Simulation summary

[hybrid DFT (HSE06)] oxygen vacancy with added NH near the interface of monoclinic HfO2(001) on amorphous SiO2, distance to interface 1 = 0.7 Å, in m-HfO2 (remark: one site in one model; the passivant doesn't stay bonded at the defect; this method missed its lab check): isotropic part of the 14N hyperfine tensor at the atom with the largest spin, charge state +5 = 7.8 MHz
[hybrid DFT (HSE06)] an O vacancy with added NH near the interface of amorphous HfO2 on amorphous InGaZn4O7, 0.6 Å into the amorphous InGaZn4O7 from interface 1 (remark: one site in one model; the passivant doesn't stay bonded at the defect; this method missed its lab check): isotropic part of the 14N hyperfine tensor at the atom with the largest spin, charge state +5 = 46.3 MHz
[hybrid DFT (HSE06)] N_O defect near the interface between amorphous SiO2 and the amorphous InGaZnO4 beneath it, at a depth of 6.5 Å in amorphous InGaZnO4 from interface 1, with 1 Ga, 1 In and 1 Zn nearest neighbors (remark: one site in one model; this method missed its lab check): isotropic part of the 14N hyperfine tensor at the atom with the largest spin, charge state +4 = 45.2 MHz
[hybrid DFT (HSE06)] N replacing O near the interface of SiO2 on the polar GaN surfaces, SiO2/GaN interface #2 (N-polar, (000-1)), 2.6 Å on the amorphous SiO2 side, bonded to 2 Si (remark: one site in one model; this method missed its lab check): isotropic part of the 14N hyperfine tensor at the atom with the largest spin, charge state 0 = 35.1 MHz